| formula | space group | system | functional | remark | result |
|---|---|---|---|---|---|
| Ga<sub>2</sub>In<sub>5</sub>Se<sub>2</sub>Te<sub>5</sub> | P1, #1 | neutral In-site vacancy (site 2 of 5), simulation box of 42 atoms | HSEsol | - | D(E) averaged from about 0.4 eV below to about 0.4 eV above E<sub>F</sub> 0.318 states/eV per atom |
| ZrSnO4 | I-4m2 | (100) surface, 4.0 Å film | r2SCAN+D3(BJ)-ATM | - | valence band maximum below the vacuum level 8.02 eV |
| Mg-Pd compound Mg<sub>3</sub>Pd | P6<sub>3</sub>/mmc, #194 | (11-20) surface plane, t<sub>film</sub> = 4.6 Å | LDA | doubtful | E<sub>vac</sub> − E<sub>F</sub> 3.54 eV |
| (001)-oriented HgSiTe<sub>4</sub>Tl<sub>2</sub> surface | I-42m, #121 | t<sub>film</sub> = 17.5 Å | TASK | - | E<sub>vac</sub> − E<sub>F</sub> 5.16 eV |
| Mg-Pd-Ga compound MgPd<sub>2</sub>Ga | P4/mmm, #123 | Li substituting for Ga, 1/8 substitution | PBEsol | - | substitution energy E<sub>sub</sub> 0.13 eV |
| rhombohedral perovskite lanthanum gallium oxide | - | Ti substituting for Ga, with 12.5% titanium | PBEsol+SOC | - | cell spin magnetic moment 0.993 μ_B; highest spin moment of any atom 0.707 μ_B; largest magnitude of the atomic orbital moment μ<sub>L</sub> 0.002 μ_B |
| LuSeO3Cl | Pnma | (010) surface, 3.4 Å film | HSE06 | - | valence band maximum below the vacuum level 8.06 eV |
| (100)-oriented BrCl<sub>5</sub>Rb<sub>2</sub>Ru surface | I4mm, #107 | t<sub>film</sub> = 10.6 Å | PBEsol | - | E<sub>surf</sub> 0.11 J/m2 |
| potassium tin iodide K<sub>2</sub>SnI<sub>6</sub> | P2<sub>1</sub>/c, #14 | - | PBEsol | - | m<sub>e</sub>* 0.59 m_0 |
| Mg-Co-Au compound Mg<sub>3</sub>CoAu<sub>2</sub> | P4/mmm, #123 | - | MVS | doubtful: the average over energy may be far from the value at the Fermi level itself, and can even change the other way | D(E) averaged from about 0.4 eV below to about 0.4 eV above E<sub>F</sub> 0.665 states/eV per atom |
| Ag<sub>2</sub>O<sub>6</sub>TeZn<sub>2</sub> | C2/m, #12 | Cd substituting for Zn, 1/8 substitution | r²SCAN | - | unit cell dimension a 5.384 angstrom; b-axis lattice constant 9.264 angstrom; lattice parameter c 6.279 angstrom; average bond length at the dopant site (6 nearest neighbors) 2.267 angstrom; volume change per atom 1.730 % |
| Rh-Ni-Zn compound Rh<sub>2</sub>NiZn<sub>4</sub> | I4/mmm, #139 | Ga substituting for Zn, 1/16 substitution | vdW-DF2 | doubtful: it includes the strain energy of another functional's geometry | substitution energy E<sub>sub</sub> -0.20 eV |
| Ag2SnS2Te | Cmc21 | - | PBEsol | - | calculated E<sub>gap</sub> 0.00 eV |
| Sc-Ni compound ScNi<sub>7</sub> | P-6m2, #187 | neutral Ni-site vacancy (site 1 of 3), supercell of 24 atoms, under scandium-rich conditions | PET-OMat-S (machine-learned potential) | - | E<sub>form</sub> 1.94 eV |
| Sc8As3PSb4 | I4/mmm | - | MACE-MPA-0 (machine-learned potential) | - | G<sub>H</sub> 45.81 GPa; Young's modulus (Voigt–Reuss–Hill average) 113.5 GPa; largest normal-mode wavenumber at the simulation cell's Brillouin-zone center 277.5 1/cm; mixing energy relative to Sc<sub>2</sub>AsSb and Sc<sub>2</sub>PSb in the P4/mmm structure -1.640 meV atom⁻¹; Poisson's ratio (Voigt–Reuss–Hill average) 0.239; longitudinal acoustic velocity (polycrystalline average) 5.182 km/s |
| AsGa<sub>3</sub>In<sub>4</sub>P<sub>6</sub> | Imm2, #44 | S substituting for P (site 6 of 6), 1/12 substitution | r²SCAN | - | substitution energy E<sub>sub</sub> 0.43 eV |
| vanadium niobium oxide VNbO<sub>4</sub> | C2/c, #15 | neutral vanadium-site vacancy, relative to the pure elements, supercell of 24 atoms | PBEsol | - | E<sub>form</sub> 2.88 eV |
| Ni5ZnP | P4/mmm | Te substituting for P, 1 in 4 | r²SCAN | - | D(E) averaged from about 0.4 eV below to about 0.4 eV above E<sub>F</sub> 0.862 states/eV per atom |
| Sc-Rh-Zn compound Sc<sub>2</sub>RhZn | Fm-3m, #225 | (110) surface plane, t<sub>film</sub> = 9.2 Å | PBEsol | - | E<sub>surf</sub> 1.44 J/m2 |
| S<sub>2</sub>SeSn<sub>2</sub>Te | Pm, #6 | - | PBEsol+D3(BJ) | - | D(E) averaged from about 0.2 eV below to about 0.2 eV above E<sub>F</sub> 0.130 states/eV per atom |
| HfS<sub>2</sub>Se<sub>6</sub>Sn<sub>3</sub> | P2/m, #10 | Cl substituting for S, 1/4 substitution | HSE06+D3(BJ) | doubtful: it includes the strain energy of another functional's geometry | substitution energy E<sub>sub</sub> -0.34 eV |
| Mn-Fe-Co-Ni compound MnFe<sub>5</sub>CoNi<sub>5</sub> | P4mm, #99 | - | LDA | - | D(E) averaged from about 0.4 eV below to about 0.4 eV above E<sub>F</sub> 1.145 states/eV per atom; spin polarization near the Fermi level -3.98 %; highest spin moment of any atom 2.359 μ_B |
| L12 Pd3Sn | Pm-3m | As substituting for Sn, 1 in 8 | PBEsol | - | calculated E<sub>LUMO</sub> − E<sub>HOMO</sub> 0.000 eV |
| hafnium niobium nickel silicide HfNbNiSi<sub>2</sub> | C2/m, #12 | - | r²SCAN | - | calculated E<sub>gap</sub> 0.00 eV |
| Mg-Pt-Pd-Al compound MgPtPdAl | F-43m, #216 | - | HISS | - | D(E) averaged from about 0.2 eV below to about 0.2 eV above E<sub>F</sub> 0.296 states/eV per atom; average Fermi velocity 11.22 10⁵ m/s |
| calcium monoaluminate | P2<sub>1</sub>/m, #11 | Sn substituting for Al (site 1 of 2), 1/8 substitution | LDA | - | calculated widest gap in the density of states around E<sub>F</sub> 2.914 eV; calculated E<sub>LUMO</sub> − E<sub>HOMO</sub> 0.000 eV |
| Ti-Ru-Zn compound Ti<sub>5</sub>Ru<sub>4</sub>Zn | P4/mmm, #123 | neutral Ru-site vacancy (site 2 of 2), simulation box of 40 atoms | r²SCAN | - | D(E) averaged from about 0.4 eV below to about 0.4 eV above E<sub>F</sub> 0.446 states/eV per atom |
| roquesite (copper indium disulfide) | - | Be substituting for Cu, 1/8 substitution | r2SCAN+D3(BJ)-ATM | - | substitution energy E<sub>sub</sub> 0.04 eV |
| Ta-Mo-Rh compound Ta<sub>3</sub>Mo<sub>2</sub>Rh | Cmmm, #65 | (010) surface plane, t<sub>film</sub> = 20.1 Å | r²SCAN | - | average nearest-neighbor distance 2.727 angstrom; separation of the film's two opposite outermost atomic planes 17.85 angstrom; shortest interatomic distance 2.678 angstrom |
| Mg-Mn-Zn compound MgMnZn<sub>6</sub> | Amm2, #38 | (010) surface plane, t<sub>film</sub> = 8.3 Å | AM05 | - | total magnetic moment per atom 0.31 Bohr magnetons per atom |
| titanium niobium germanide Ti<sub>3</sub>NbGe<sub>8</sub> | C222, #21 | neutral Ge-site vacancy (next to 5 Ge, 1 Nb and 4 Ti), simulation box of 24 atoms | LDA | - | D(E) averaged from about 0.4 eV below to about 0.4 eV above E<sub>F</sub> 0.490 states/eV per atom |
| potassium scandium selenide KScSe<sub>2</sub> | - | slab model of the (11-20) surface, ~14 Å thick, indexed on the ordered crystal's axes, outermost K replaced by Cs | TASK | - | valence band maximum below the vacuum level 3.60 eV |